Within r2SCAN, the 9 O atoms (those within 4 Å of the defect) at an O vacancy (charge +2; the missing O was bonded to 4 In; nearest metals In at 2.4 Å, In at 2.5 Å, In at 2.5 Å, In at 2.7 Å and Zn at 3.5 Å) in amorphous In-Zn oxide (In:Zn = 2:1) (remark: not checked against measurements; a learned potential made the glass; without the cell's charged background, about 0.2 eV higher per unit of positive charge) is found to have a mean initial-state ΔEB(O 1s) relative to the same atoms with no defect of 0.17 eV.
The 13 non-hydroxyl O atoms (those within 4 Å of the defect) at interstitial H (charge +1; as a hydroxyl; nearest metals Ga at 2.4 Å, Ga at 2.5 Å, Ga at 2.9 Å, In at 3.0 Å and Ga at 3.1 Å) in amorphous In-Ga oxide (In:Ga = 1:5) was studied in r2SCAN (remark: not checked against measurements; a learned potential made the glass; includes a lasting rearrangement of the glass; without the cell's charged background, about 0.2 eV higher per unit of positive charge), where its mean initial-state ΔEB(O 1s) relative to the same atoms with no defect equals 0.05 eV.